Compound, Space group, Functional, Electron mass (at 3° from c) [m_e], Electron mass (along b) [m_e], Electron mass (at 3° from the normal to the bc plane) [m_e]
SrTiGeO5, C2/c, DFT (r2SCAN), 0.77, 2.2, 2.6